Simulation summary

Task: estimate the DFT-HSE06 result for BiNbO4 (space group Pnna).
Answer: formation energy -2.14 eV/atom